DFT results

crystal, symmetry, case, theory, result
titanium vanadium tungsten nitride TiVW₂N₂, C222₁, -, DFT (PBE), average DOS within approximately ±0.4 eV of the Fermi level 0.467 states/eV per atom; energy per atom referenced to the Imm2 atomic arrangement -2.851 meV per atom
hafnium titanium vanadium nitride HfTiVN₃, C2/m, -, LDA (VWN), average DOS within approximately ±0.4 eV of the Fermi level 0.528 states/eV per atom; largest atomic spin magnetic moment 0.000 μB
Sn₂Si₄C₃Ge₃, P3m1, -, DFT-LDA, average DOS within approximately ±0.4 eV of the Fermi level 0.224 states/eV per atom
HfNbSi₂C₄, P3m1, +1.5% uniaxial strain along [0001], DFT (PBEsol), "average DOS within approximately ±0.4 eV of the Fermi level 0.269 states/eV per atom; strain energy 1.875 meV per atom; σ (uniaxial, tension positive) 3.600 GPa"